compound & case & functional & remark & result \\
\hline
clean W(110) surface & reaction [C5H14NSi]* + Si(OH)(OtBu)3 → OH* + [C5H14NSi]Si(OtBu)3* (Si(OH)(OtBu)3 = tris(tert-butoxy)(hydroxy)silane) at a full inhibitor layer of (dimethylamino)trimethylsilane (bound by SiMe3(NMe2) → SiC5H14N* + ½ H2; 2.0 per nm²), less one molecule per cell,, A = 1.48 nm², P = 10 Pa & transition-state theory on optB88-vdW//r2SCAN+rVV10 & not checked against measurements; from a constrained structure, not a true saddle; with estimated vibrations & log10 of the first-order rate constant for reaction of the adsorbed species, in s⁻¹, at 250 °C -24.0 \\
bare cubic TaN(100), distorted & reaction [C2H3O2]* + HfCl4 → Cl* + [C2H3O2]HfCl3* at a full inhibitor layer of acetic acid (bound by AcOH → C2H3O2* + ½ H2; 5.2 per nm²), A = 1.54 nm², P = 10 Pa & transition-state theory on rev-vdW-DF2//r2SCAN+rVV10 & not checked against measurements; in the adsorbed product the ligand only bridges to the surface; the ideal slab's distortion is peculiar to this cell; with estimated vibrations & lg(k_rev/s⁻¹), T = 250 °C -0.1 \\
a-HfO2 (6.7 OH/nm²) & tetrakis(dimethylamido)hafnium adsorbed on a full inhibitor layer of dichlorodimethylsilane (bound by SiMe2Cl2 + H* → SiC2H6Cl* + HCl; 3.3 per nm²), less one molecule per cell,, A = 1.19 nm² per cell & r2SCAN+rVV10 & not checked against measurements; one patch of a glass that a learned potential made & molecular adsorption energy (negative if bound) -0.76 eV \\
clean Cu(111) surface & reaction [C6H5S]* + Ru(tmm)(CO)3 → [C6H5S]Ru(tmm)(CO)2* + CO (Ru(tmm)(CO)3 = tricarbonyl(trimethylenemethane)ruthenium) at a full inhibitor layer of benzenethiol (bound by PhSH → C6H5S* + ½ H2; 5.4 per nm²), less one molecule per cell,, A = 1.48 nm², P = 10 Pa & transition-state theory on optB88-vdW//r2SCAN+rVV10 & not checked against measurements; a lower path may exist; from a constrained structure, not a true saddle; the final products' energy is unknown; with estimated vibrations & log10 of the net turnover frequency in s⁻¹ at 150 °C, neglecting competing reactions -51.9; log10 of the net turnover frequency in s⁻¹ at 250 °C, neglecting competing reactions -42.2; log10 of the net turnover frequency in s⁻¹ at 350 °C, neglecting competing reactions -35.6 \\
hydroxylated monoclinic ZrO2(-111) facet bearing 4.5 bridging OH groups per square nanometer & H2O adsorbed on a full inhibitor layer of ethanol (bound by EtOH + OH* → C2H5O* + H2O; 4.5 per nm²), A = 1.33 nm², P = 10 Pa & transition-state theory on r2SCAN+rVV10 & this method missed its lab check on layers' densities and losses & log10 of the fractional coverage of physisorbed or chemisorbed intact molecules in equilibrium with the gas at 250 °C, not counting reactions -0.7 \\
wurtzite CoO(0001) with 5.7 bridging OH per nm² (a model of cobalt's native oxide) & reaction O-H* + Ru(tmm)(CO)3 → O-Ru(CO)3(tmm·H)* (Ru(tmm)(CO)3 = tricarbonyl(trimethylenemethane)ruthenium) at a full inhibitor layer of butanethiol (bound by BuSH + OH* → C4H9S* + H2O; 5.7 per nm²), less one molecule per cell,, 1.40 nm² cell & r2SCAN+rVV10 & not checked against measurements; other bonds change too & final-state energy with products adsorbed, relative to reactants at infinite separation 0.92 eV \\
amorphous MoO3 with 4.1 OH per nm² (a model of molybdenum's native oxide), carrying the product of O-H* + Ru(EtCp)(dmpd) → O-Ru(EtCp)* + Hdmpd & H2 adsorbed, 1.46 nm² cell, gas at 10 Pa & transition-state theory on HSE06-D3(BJ)//r2SCAN+rVV10 & not checked against measurements; one patch of a glass that a learned potential made; the precursor's own reaction is doubtful & log10 of the fractional coverage of physisorbed or chemisorbed intact molecules in equilibrium with the gas at 250 °C, not counting reactions -7.0 \\
amorphous Si3N4 surface with 4.3 NH2 nm⁻² and 4.3 NH nm⁻² & bis(ethylcyclopentadienyl)ruthenium adsorbed on a full inhibitor layer of pinacolborane (bound by HBpin + H* → BC6H12O2* + H2; 1.7 per nm²), A = 1.16 nm² per cell & transition-state theory on optB88-vdW//r2SCAN+rVV10 & not checked against measurements; one patch of a glass that a learned potential made; the slab has a lower form; with estimated vibrations & kB T² d ln k_des/dT for molecular desorption at 250 °C 0.87 eV; log10 of the first-order rate constant for molecular desorption in s⁻¹ at 150 °C 7.8; log10 of the first-order rate constant for molecular desorption in s⁻¹ at 250 °C 9.8; log10 of the first-order rate constant for molecular desorption in s⁻¹ at 350 °C 11.2 \\
clean TiN(100) & reaction SiMe2(nOct)(NMe2) → C12H28NSi* + H* (by C-H scission, on the surface's metal atoms; SiMe2(nOct)(NMe2) = (dimethylamino)dimethyl(octyl)silane), A = 1.78 nm² per cell & r2SCAN+rVV10 & this method missed its lab check on barriers; crowded by its periodic images & activation barrier from the adsorbed state 1.82 eV; saddle-point energy relative to the isolated reactants -0.07 eV \\
disordered RuO2 on Ru(0001) with an OH density of 3.8 nm⁻² (ruthenium native-oxide model) & reaction Ru(EtCp)2 → C14H17Ru* + H* (by C-H scission; Ru(EtCp)2 = bis(ethylcyclopentadienyl)ruthenium) at a full inhibitor layer of bis(dimethylamino)dimethylsilane (bound by SiMe2(NMe2)2 + H* → SiC4H12N* + C2H7N; 1.9 per nm²), A = 1.57 nm² per cell & optB88-vdW//r2SCAN+rVV10 & not checked against measurements; an unconfirmed saddle; its electronic state is in doubt; one patch of a glass that a learned potential made & saddle-point energy relative to the isolated reactants 2.25 eV; activation barrier from the adsorbed state 3.25 eV; inhibitor-induced shift in transition-state energy (inhibited minus uninhibited surface, each at its best site) 2.77 eV \\
a-SiO2 (4.1 OH/nm²) & reaction [C7H5O2]* + HfCl4 → Cl* + [C7H5O2]HfCl3 at a full inhibitor layer of benzoic acid (bound by PhCOOH + OH* → C7H5O2* + H2O; 3.4 per nm²), A = 1.45 nm², P = 10 Pa & transition-state theory on r2SCAN+rVV10 & not checked against measurements; an unconfirmed saddle; one patch of a glass that a learned potential made; the slab has a lower form; with estimated vibrations & log10 of the net turnover frequency in s⁻¹ at 150 °C, neglecting competing reactions -4.6; log10 of the net turnover frequency in s⁻¹ at 250 °C, neglecting competing reactions -3.9; log10 of the net turnover frequency in s⁻¹ at 350 °C, neglecting competing reactions -3.4 \\
Ru(0001) surface with a full monolayer of hydrogen adsorbed at fcc sites & MoOCl4 adsorbed, A = 1.01 nm² per cell & transition-state theory on r2SCAN+rVV10 & not checked against measurements; another reaction may be faster; crowded by its periodic images; the adsorbed molecule is an ion & kB T² d ln k_des/dT for molecular desorption at 250 °C 0.91 eV; log10 of the frequency factor for molecular desorption in s⁻¹ at 250 °C 16.3; log10 of the first-order rate constant for molecular desorption in s⁻¹ at 150 °C 5.5; log10 of the first-order rate constant for molecular desorption in s⁻¹ at 250 °C 7.6; log10 of the first-order rate constant for molecular desorption in s⁻¹ at 350 °C 8.9; log10 of the first-order rate constant for molecular desorption in s⁻¹ at 450 °C 9.9 \\
a-Al2O3 (7.2 OH/nm²) & reaction O-H* + WOCl4 → O-WOCl3* + HCl at a full inhibitor layer of aniline (bound by aniline + OH* → C6H6N* + H2O; 4.5 per nm²), less one molecule per cell,, A = 1.11 nm² per cell & optB88-vdW//r2SCAN+rVV10 & not checked against measurements; one patch of a glass that a learned potential made; the slab has a lower form & E(separated products) − E(separated reactants) 0.87 eV \\
Si0.5Ge0.5(100)-(2×1) slab with one H adsorbed on each atom of the surface dimers & reaction Ge-H* + SiCl4 → Ge-Cl* + SiHCl3, A = 1.22 nm² per cell & r2SCAN+rVV10 & not checked against measurements; one random arrangement of the alloy & final-state energy with products adsorbed, relative to reactants at infinite separation -0.22 eV; E(separated products) − E(separated reactants) 0.09 eV; E_des of the gaseous product 0.31 eV \\
a-TiO2 (4.1 OH/nm²) & reaction Ru(C6H6)(chd) → Ru(C6H6)* + chd (Ru(C6H6)(chd) = (benzene)(1,3-cyclohexadiene)ruthenium), A = 1.46 nm², P = 10 Pa & transition-state theory on r2SCAN+rVV10 & this method missed its lab check on sticking probabilities; a higher saddle may lie on the way; a lower path may exist; an upper limit; its electronic state is in doubt; one patch of a glass that a learned potential made & log10 of the prefactor of the reaction from the adsorbed state in s⁻¹ at 250 °C 12.7; log10 of the first-order rate constant for reaction of the adsorbed species, in s⁻¹, at 250 °C 1.8 \\
hydroxylated rutile SnO2(110) surface, terminal OH density 4.7 nm⁻² and bridging OH density 4.7 nm⁻² & reaction O-H* + MoCl5 → O-MoCl4* + HCl, A = 1.29 nm², P = 10 Pa & transition-state theory on HSE06-D3(BJ)//r2SCAN+rVV10 & r2SCAN+rVV10 missed its lab check on sticking probabilities; includes a surface proton's move; other bonds change too; sensitive to the slab's thickness; the saddle may be that of another motion & log10 of the net turnover frequency in s⁻¹ at 150 °C, neglecting competing reactions 4.1; log10 of the net turnover frequency in s⁻¹ at 250 °C, neglecting competing reactions 4.1; log10 of the net turnover frequency in s⁻¹ at 350 °C, neglecting competing reactions 4.1; log10 of the net turnover frequency in s⁻¹ at 450 °C, neglecting competing reactions 4.1 \\
AlN(0001), with NH2 on three in four of the top Al atoms and NH3 on the rest, carrying the product of N-H* + MoO2(acac)2 → N-MoO(OH)(acac)2* & reaction MoO(OH)(acac)2* + H2 → MoHO(acac)2* + H2O, A = 1.00 nm² per cell & r2SCAN+rVV10 & the polar slab has an unscreened field; the precursor's own reaction is doubtful; the reference surface relaxed to a lower form & Bader charge of the reacting Mo atom at the transition state 2.55 e; Bader charge of the reacting O atom at the transition state -1.14 e \\
pristine Si–Co–Si trilayer-terminated CoSi2(111) & Mo(CO)6 adsorbed, A = 1.10 nm², P = 10 Pa & transition-state theory on r2SCAN+rVV10 & not checked against measurements; a lower, reacted state exists; includes a rearrangement of the surface; the adsorbed molecule has a nearly broken bond & log10 of the fractional coverage of physisorbed or chemisorbed intact molecules in equilibrium with the gas at 250 °C, not counting reactions -7.3 \\
a-InGaZnO4 (6.9 OH/nm²) & reaction Hf(MeCp)2Me(OMe) → Hf(MeCp)2(OMe)* + Me* (with one of the surface's OH pulled off it and onto the Hf in the product's settled form, so that the unit has no bond to the surface; Hf(MeCp)2Me(OMe) = methoxo(methyl)bis(methylcyclopentadienyl)hafnium), A = 1.16 nm², P = 10 Pa & transition-state theory on ωB97M-V//r2SCAN+rVV10 & r2SCAN+rVV10 missed its lab check on sticking probabilities; one patch of a glass that a learned potential made; the slab has a lower form; with estimated vibrations & log10 of the first-order rate constant for reaction of the adsorbed species, in s⁻¹, at 250 °C 7.3 \\
clean Pt(111) surface & tetrakis(dimethylamido)hafnium adsorbed on a full inhibitor layer of butylphosphonic acid (bound by BuPO3H2 → PC4H10O3* + ½ H2; 4.8 per nm²), A = 1.67 nm² per cell & rev-vdW-DF2//r2SCAN+rVV10 & not checked against measurements & molecular adsorption energy (negative if bound) -1.02 eV \\
amorphous WO3 surface bearing 4.1 OH groups per square nanometer, a model of the native oxide on W metal & HfCl4 adsorbed on a full inhibitor layer of butylphosphonic acid (bound by BuPO3H2 + OH* → PC4H10O3* + H2O; 1.4 per nm²), A = 1.46 nm², P = 10 Pa & transition-state theory on r2SCAN+rVV10 & not checked against measurements; one patch of a glass that a learned potential made; the adsorbed precursor has a lower state, perhaps behind a barrier; with estimated vibrations & log10 of the fractional coverage of physisorbed or chemisorbed intact molecules in equilibrium with the gas at 250 °C, not counting reactions -2.3 \\
bare Cu(111) versus α-cristobalite SiO2(101) with 4.9 NH2 per nm² & initial uptake of methoxo(methyl)bis(methylcyclopentadienyl)hafnium with no inhibitor, at 10 Pa precursor & transition-state theory on optB88-vdW//r2SCAN+rVV10 (no better than guessing on published processes) & r2SCAN+rVV10 missed its lab check on sticking probabilities; first steps on ideal surfaces, not a film's selectivity; the limits are for a further step that takes 1 s or no time; the slab has a lower form; this approach missed its lab check on selectivity; uptake on Cu(111) may be too high & lower limit of log10 of the uptake rate on Cu(111) over that on aminated cristobalite (150 °C) 0.3; lower limit of log10 of the uptake rate on Cu(111) over that on aminated cristobalite (250 °C) 0.4; lower limit of log10 of the uptake rate on Cu(111) over that on aminated cristobalite (350 °C) 0.6; upper limit of log10 of the uptake rate on Cu(111) over that on aminated cristobalite (150 °C) 8.5; upper limit of log10 of the uptake rate on Cu(111) over that on aminated cristobalite (250 °C) 7.1; upper limit of log10 of the uptake rate on Cu(111) over that on aminated cristobalite (350 °C) 6.2 \\
clean Mo(110) surface & reaction C8H17S* → C8H17* + S* at a full inhibitor layer of 1-octanethiol (bound by OctSH → C8H17S* + ½ H2; 5.9 per nm²), A = 1.54 nm² per cell & transition-state theory on rev-vdW-DF2//r2SCAN+rVV10 & r2SCAN+rVV10 missed its lab check on layers' densities and losses; the products may lie far above their lowest places; with estimated vibrations & lg(k_rev/s⁻¹), T = 250 °C 8.2 \\
clean Ir(111) surface & reaction HfCl4 → HfCl3* + Cl* at a full inhibitor layer of aniline (bound by aniline → aniline*; 1.3 per nm²), A = 1.59 nm², P = 10 Pa & transition-state theory on rev-vdW-DF2//r2SCAN+rVV10 & not checked against measurements; the product can fall back, so it assumes a further step that takes 1 s; with estimated vibrations & log10 of the net turnover frequency in s⁻¹ at 150 °C, neglecting competing reactions 0.3; log10 of the net turnover frequency in s⁻¹ at 250 °C, neglecting competing reactions 0.4; log10 of the net turnover frequency in s⁻¹ at 350 °C, neglecting competing reactions 0.4 \\